{"compound": "Ca2GaSi3", "space_group": "Imm2", "method": "anisotropic Eliashberg theory in r2SCAN", "Tc (anisotropic Eliashberg, r2SCAN, any SOC correction included) [K]": 2.2}
{"compound": "La4N3F", "space_group": "Cmmm", "method": "anisotropic Eliashberg theory in r2SCAN", "Tc (anisotropic Eliashberg, r2SCAN, any SOC correction included) [K]": 1.8}